Simulation summary

Ru(Me-amd)2(CO)2 adsorbed on Ru(10-15) precovered with 5.9 O per nm², 1.69 nm² cell, Me-amd: N,N'-dimethylacetamidinate by rev-vdW-DF2 (remark: the layer rearranges into a higher form than its reference, and a lower one may exist; the search may have missed a lower arrangement of the layer) -> net Bader charge of the adsorbate -0.47 e, adsorption-induced work function change -1.53 eV, highest unscaled harmonic adsorbate frequency ω_max 3084 cm-1
CH2 adsorbed on a (111) rhodium surface already carrying 1.9 ethylcyclopentadienyl ligands per square nanometer, surface cell area 1.57 nm² by rev-vdW-DF2 -> net Bader charge of the adsorbate -0.33 e, adsorption-induced work function change 0.00 eV, highest unscaled harmonic adsorbate frequency ω_max 2915 cm-1
Mo(N(CH3)2)4 adsorbed on Mo(321) precovered with 10.8 NH per nm², surface cell area 1.67 nm² by rev-vdW-DF2 -> net Bader charge of the adsorbate 0.01 e, adsorption-induced work function change -0.29 eV, highest unscaled harmonic adsorbate frequency ω_max 3004 cm-1
CH2OH(ads) on Ir(111) (1.9 CH3C5H4/nm² preadsorbed), surface cell area 1.61 nm² by rev-vdW-DF2 -> net Bader charge of the adsorbate -0.16 e, adsorption-induced work function change -0.11 eV, highest unscaled harmonic adsorbate frequency ω_max 3436 cm-1